First-principles data

Crystal, Symmetry, Case, Functional, Calculated band gap [eV]
PdTi2ZrSi4, "Pm, no. 6", "+2.4% biaxial strain in (010), no Poisson relaxation", PBEsol, 0.00